DFT results

Calculations on a shorted parallel-plate capacitor made of (0001)-oriented WZ Al$_{0.67}$Sc$_{0.33}$N and (111)-oriented, titanium-terminated TiN electrodes (8 cation planes thick, ordered alloy with zigzag chains of the rarer cation, rock-salt TiN strained to fit the film, abrupt single-domain model, polarized from bottom to top, with one added N atom in the top electrode, one per 55 Å², neutral cell) with PBEsol with a finer k-mesh on r2SCAN+rVV10 geometries (remark: not checked against measurements; the electrode is strained by up to 5.6%) yield an added-N formation energy with N$_2$ at 0 K as reference, no corrections of 5.12 eV.